DFT results

CHGNet 0.3.0 (machine-learned potential) gives Sn3SeTe2 (P-3m1) a volume of 31.2 Å³/atom.